Calculated properties

| Compound | System | Method | Remark | Result |
|---|---|---|---|---|
| a-Ga2O3 | Ga atom (bonded to 4 O; 3.73 Å from the defect) at an O vacancy with one H 3.0 Å away (charge -1; as H on metal; the missing O was bonded to 3 Ga; the metals nearest to the vacant site are Ga at 1.5 Å, Ga at 1.8 Å, Ga at 2.3 Å, Ga at 3.2 Å and Ga at 3.5 Å) | LAK on r2SCAN geometries | such values missed their lab check; a learned potential made the glass; metals trap two of the electrons | quadrupole coupling C_Q of ⁷¹Ga -22.7 MHz |
| amorphous phase of In-Ga-Zn-O with 2:3:1 cation stoichiometry | Ga atom (bonded to 4 O at 1.84 to 1.90 Å), defect-free quenched configuration #7 | r2SCAN with semicore states | such values missed their lab check; a learned potential made the glass | quadrupole coupling C_Q of ⁷¹Ga -17.9 MHz |
| amorphous phase of In-Ga-Zn-O with 3:2:1 cation stoichiometry | Ga atom (bonded to 4 O; 3.58 Å from the defect) at interstitial H (charge +1; as a hydroxyl; nearest metals Zn at 2.4 Å, In at 2.6 Å, Zn at 2.8 Å, Ga at 3.2 Å and Ga at 3.4 Å) | HSE06 on r2SCAN geometries | such values missed their lab check; a learned potential made the glass | quadrupole coupling C_Q of ⁷¹Ga 22.7 MHz |
| amorphous indium gallium oxide with an atomic In:Ga ratio of 1:5 | Ga atom (bonded to 5 O; 3.65 Å from the defect) at an O vacancy holding one H (charge +1; as H on metal; the missing O was bonded to 3 Ga; nearest metals Ga at 1.5 Å, Ga at 1.9 Å, Ga at 3.4 Å, Ga at 3.6 Å and Ga at 3.6 Å) | LAK on r2SCAN geometries | such values missed their lab check; a learned potential made the glass; includes a lasting rearrangement of the glass | quadrupole coupling C_Q of ⁷¹Ga 17.6 MHz |
| amorphous gallium zinc oxide with an atomic Ga:Zn ratio of 1:1 | Ga atom (bonded to 5 O; to 4 O without the defect; 3.21 Å from the defect) at interstitial H (charge -1; as H on metal; nearest metals Ga at 1.5 Å, Zn at 2.8 Å, Zn at 2.9 Å, Ga at 3.1 Å and Ga at 3.2 Å) | LAK on r2SCAN geometries | such values missed their lab check; a learned potential made the glass; usually not the lowest form at this charge | quadrupole coupling C_Q of ⁷¹Ga -15.8 MHz |
| amorphous indium gallium oxide with an atomic In:Ga ratio of 3:1 | Ga atom (bonded to 4 O at 1.83 to 1.89 Å), defect-free quenched configuration #8 | LAK on r2SCAN geometries | such values missed their lab check; a learned potential made the glass | quadrupole coupling C_Q of ⁷¹Ga 25.0 MHz |
| amorphous gallium zinc oxide with an atomic Ga:Zn ratio of 2:1 | Ga atom (bonded to 4 O at 1.80 to 1.89 Å) (the lower in coupling of 2 such), defect-free quenched configuration #3 | r2SCAN with semicore states | such values missed their lab check; a learned potential made the glass | quadrupole coupling C_Q of ⁷¹Ga -17.9 MHz |
| amorphous phase of In-Ga-Zn-O with 1:4:1 cation stoichiometry | Ga atom (bonded to 4 O at 1.77 to 1.86 Å), defect-free quenched configuration #6 | LAK on r2SCAN geometries | such values missed their lab check; a learned potential made the glass | quadrupole coupling C_Q of ⁷¹Ga -21.3 MHz |
| amorphous indium gallium oxide with an atomic In:Ga ratio of 1:2 | Ga atom (bonded to 5 O at 1.87 to 2.05 Å), defect-free quenched configuration #7 | r2SCAN with semicore states | such values missed their lab check; a learned potential made the glass | quadrupole coupling C_Q of ⁷¹Ga -7.8 MHz |
| a-InGaZnO4 | Ga atom (bonded to 4 O; 3.67 Å from the defect) at an O vacancy holding one H (charge -1; as H on metal; the missing O was bonded to 1 In, 2 Ga and 1 Zn; nearest metals Zn at 1.9 Å, Ga at 1.9 Å, In at 2.5 Å, Ga at 2.9 Å and Ga at 3.1 Å) | r2SCAN | such values missed their lab check; a learned potential made the glass; it may ionize in a larger cell; metals trap two of the electrons, and in HSE06 such forms are almost never as stable as charge +1; includes a lasting rearrangement of the glass | quadrupole coupling C_Q of ⁷¹Ga 15.9 MHz; field-gradient asymmetry η 0.41 |
| amorphous In-Ga-Zn oxide (In:Ga:Zn = 1:3:6) | Ga atom (bonded to 4 O; 3.34 Å from the defect) at an O vacancy (charge 0; the missing O was bonded to 1 Ga and 3 Zn; nearest metals Zn at 1.4 Å, Ga at 1.6 Å, Zn at 2.4 Å, Zn at 2.6 Å and Zn at 3.3 Å) | r2SCAN | such values missed their lab check; a learned potential made the glass; includes a lasting rearrangement of the glass | quadrupole coupling C_Q of ⁷¹Ga 15.9 MHz; field-gradient asymmetry η 0.69 |
| amorphous gallium zinc oxide with an atomic Ga:Zn ratio of 5:1 | Ga atom (bonded to 5 O; 3.86 Å from the defect) at interstitial H (charge -1; as H on metal; nearest metals Ga at 1.6 Å, Zn at 2.0 Å, Ga at 3.1 Å, Zn at 3.1 Å and Zn at 3.2 Å) | HSE06 on r2SCAN geometries | such values missed their lab check; a learned potential made the glass; usually not the lowest form at this charge; includes a lasting rearrangement of the glass | quadrupole coupling C_Q of ⁷¹Ga 12.4 MHz |
| amorphous phase of In-Ga-Zn-O with 1:1:2 cation stoichiometry | Ga atom (bonded to 4 O; 3.27 Å from the defect) at an O vacancy holding two H (charge +2; as one H on metal and a hydroxyl; the missing O was bonded to 2 In and 2 Zn; nearest metals Zn at 1.9 Å, In at 2.2 Å, In at 2.5 Å, Zn at 2.6 Å and Ga at 3.3 Å) | LAK on r2SCAN geometries | such values missed their lab check; a learned potential made the glass | quadrupole coupling C_Q of ⁷¹Ga 14.7 MHz |
| amorphous gallium zinc oxide with an atomic Ga:Zn ratio of 1:2 | Ga atom (with a share of the trapped electrons; neighbours O at 1.90, 1.94 and 1.97 Å; nearest metal Zn at 2.40 Å; 1.92 Å from the defect) at an O vacancy holding one H (charge -1; as H on metal; the missing O was bonded to 2 Ga and 1 Zn; nearest metals Zn at 1.8 Å, Ga at 1.9 Å, Ga at 2.1 Å, Zn at 2.7 Å and Ga at 3.4 Å) | LAK on r2SCAN geometries | such values missed their lab check; a learned potential made the glass; metals trap two of the electrons, and in HSE06 such forms are almost never as stable as charge +1 | quadrupole coupling C_Q of ⁷¹Ga -28.8 MHz; field-gradient asymmetry η 0.25 |